{"compound": "ZnWO4(010)/AlAsO4(01-12)", "method": "r2SCAN+rVV10 with HSE06 band edges", "valence band step from AlAsO4 to ZnWO4 [eV]": 0.211, "conduction band step from AlAsO4 to ZnWO4 [eV]": -1.67}
{"compound": "PtSTe/HfSSe van der Waals heterostructure", "method": "HSE06 with r2SCAN's spin-orbit shift", "calculated band gap Eg of HfSSe [eV]": 1.41, "calculated band gap Eg of PtSTe [eV]": 1.23}
{"compound": "BeTe(001)–Au interface", "method": "r2SCAN with HSE06 band edges", "remark": "this method failed a lab check: a barrier's change between two contacts on one III–V crystal; this method failed a lab check: a barrier's change between two nitrides or other such compounds on Si or Ge", "Ec − EF at the interface [eV]": 1.86, "EF − Ev at the interface [eV]": 0.551}
{"compound": "Ba2ZnN2(001) with a HoAs(100) overlayer, fit 2", "method": "r2SCAN+rVV10", "shortest nearest-neighbour distance across the interface [Å]": 3.44, "interface dipole [eV]": 2.37}
{"compound": "I4/mmm TiAl3(001) on P4/nmm TmOI(001), fit 2", "method": "r2SCAN+rVV10", "remark": "this method failed a lab check: work of separation", "work of separation [J/m²]": 0.302}
{"compound": "Na(100)/RbI(100) Schottky contact", "method": "r2SCAN+rVV10 with HSE06 band edges", "remark": "this method failed a lab check: a barrier's change between two metals on one substrate", "Ec − EF at the interface [eV]": 0.577, "EF − Ev at the interface [eV]": 4.03}
{"compound": "P2/c NiWO4(120) on R-3c Al2O3(01-12), fit 2", "method": "r2SCAN+rVV10", "work of separation [J/m²]": 1.47, "shortest nearest-neighbour distance across the interface [Å]": 1.85, "interface dipole [eV]": 1.24}
{"compound": "LaS(100) with a HoTe(100) overlayer", "method": "r2SCAN+rVV10", "work of separation [J/m²]": 1.05, "shortest nearest-neighbour distance across the interface [Å]": 2.66, "interfacial contact potential [eV]": 1.46}